Calculated properties

* AsPS4 [P-1]: r²SCAN+rVV10 As 4s orbital occupancy per atom 1.9, centre of gravity of the occupied As 4s states with respect to the top of the valence band -9.73 eV, As 4p orbital occupancy per atom 2.6, P 3p orbital occupancy per atom 2.8, S 3p orbital occupancy per atom 4.4, centre of gravity of the occupied S 3p states with respect to the top of the valence band -2.53 eV
* VMo5 [Cmmm]: r²SCAN V 3d orbital occupancy per atom 3.8, occupied V 3d band center relative to the Fermi level -1.93 eV, Mo 4d orbital occupancy per atom 5.2, occupied Mo 4d band center relative to the Fermi level -2.78 eV
* K2AgGeBr6 [P21/c]: r²SCAN+rVV10 Ge 4p orbital occupancy per atom 1.8, Br 4p orbital occupancy per atom 5.5, occupied Br 4p band center relative to the Fermi level -2.63 eV
* Cr2GeTe6 [P-31m]: r²SCAN+rVV10 Cr 3d orbital occupancy per atom 4.9, occupied Cr 3d band center relative to the Fermi level -1.99 eV, Ge 4s orbital occupancy per atom 1.7, occupied Ge 4s band center relative to the Fermi level -7.95 eV, Ge 4p orbital occupancy per atom 2.4, Te 5s orbital occupancy per atom 1.8
* SrPt4Tl [F-43m]: r²SCAN Pt 5d orbital occupancy per atom 9.1, occupied Pt 5d band center relative to the Fermi level -2.92 eV, Tl 6s orbital occupancy per atom 1.7, occupied Tl 6s band center relative to the Fermi level -5.84 eV, Tl 6p orbital occupancy per atom 1.7, occupied Tl 6p band center relative to the Fermi level -3.72 eV
* ScAuGe [F-43m]: r²SCAN Ge 4p orbital occupancy per atom 3.3, centre of gravity of the occupied Ge 4p states with respect to the top of the valence band -3.00 eV
* Na4PbS4 [P-421c]: r²SCAN Pb 6s orbital occupancy per atom 1.4, centre of gravity of the occupied Pb 6s states with respect to the top of the valence band -8.24 eV, Pb 6p orbital occupancy per atom 1.9, S 3p orbital occupancy per atom 5.0, centre of gravity of the occupied S 3p states with respect to the top of the valence band -1.23 eV
* AgPoBr4 [Cccm]: r²SCAN+rVV10 Ag 4d orbital occupancy per atom 9.9, occupied Ag 4d band center relative to the Fermi level -2.72 eV, Po 6p orbital occupancy per atom 3.1, Br 4p orbital occupancy per atom 5.4, occupied Br 4p band center relative to the Fermi level -3.09 eV
* V5GaSn2 [I4/mcm]: r²SCAN V 3d orbital occupancy per atom 4.0, centre of gravity of the occupied V 3d states with respect to the top of the valence band -1.47 eV, Ga 4s orbital occupancy per atom 1.1, centre of gravity of the occupied Ga 4s states with respect to the top of the valence band -7.21 eV, Ga 4p orbital occupancy per atom 2.6, centre of gravity of the occupied Ga 4p states with respect to the top of the valence band -3.32 eV
* Zr5Ru4Ga [P4/mmm]: r²SCAN Zr 4d orbital occupancy per atom 2.9, occupied Zr 4d band center relative to the Fermi level -2.94 eV, Ru 4d orbital occupancy per atom 7.4, occupied Ru 4d band center relative to the Fermi level -2.95 eV, Ga 4s orbital occupancy per atom 1.1, occupied Ga 4s band center relative to the Fermi level -7.21 eV
* RbNpVO6 [C2]: r²SCAN+U Rb 4p orbital occupancy per atom 6.0, centre of gravity of the occupied Rb 4p states with respect to the top of the valence band -8.46 eV, Np 6d orbital occupancy per atom 1.6, centre of gravity of the occupied Np 6d states with respect to the top of the valence band -3.38 eV, Np 5f orbital occupancy per atom 3.7, centre of gravity of the occupied Np 5f states with respect to the top of the valence band -1.46 eV
* CuFe2InSe4 [I-42m]: r²SCAN Cu 3d orbital occupancy per atom 9.8, centre of gravity of the occupied Cu 3d states with respect to the top of the valence band -2.05 eV, Fe 3d orbital occupancy per atom 6.4, centre of gravity of the occupied Fe 3d states with respect to the top of the valence band -3.31 eV, In 5s orbital occupancy per atom 1.1, centre of gravity of the occupied In 5s states with respect to the top of the valence band -6.77 eV